Calculations on the reaction Zr* + F* + Hacac(g) → Zr(acac)* + HF(g) at a top Zr atom (originally bonded to 6 F; already out on the surface, 6.4 Å from its lattice site) on fluorine-terminated m-ZrO2(-111) with a F surface density of 18.0 nm⁻² (after surface restructuring, in a cell of 1.33 nm²) with ωB97M-V//r2SCAN+rVV10 (remark: not checked against measurements; includes a rearrangement of the surface; the surface has many rebuilt forms, and lower ones may exist; the surface is metastable, as it has a lower form) yield a reaction energy of the ligand's uptake of -1.03 eV.